Simulation summary

## tetragonal HfSnO$_{4}$ in No. 115
LDA results
mean electron effective mass: 0.27 m_e